Computed values

* amorphous InGaZnO₄ generated with a cooling rate of 270 K/ps, O atom (bonded to 2 Ga and 1 Zn; to 1 In, 2 Ga and 1 Zn without the defect; 3.44 Å from the defect) at interstitial H (charge -1; as a hydroxyl; nearest metals Ga at 2.5 Å, Zn at 2.6 Å, Zn at 2.7 Å, In at 2.7 Å and Zn at 2.8 Å): r2SCAN (remark: not checked against measurements; a learned potential made the glass; it may ionize in a larger cell; metals trap two of the electrons, and in HSE06 such forms are almost never as stable as charge +1; includes a lasting rearrangement of the glass; without the cell's charged background, about 0.2 eV higher per unit of positive charge; with the core hole its sign may differ) initial-state O 1s binding-energy shift (relative to its element's mean in the defect-free film) 0.41 eV, initial-state O 1s binding-energy shift (relative to the same atom without the defect) 0.08 eV